First-principles data

Q: What does DFT (r2SCAN) give for Cu_Hf in baddeleyite-type HfO2 (remark: this charge state isn't settled)?
A: The copper Bader net charge at a total defect charge of +3 is 1.33 e.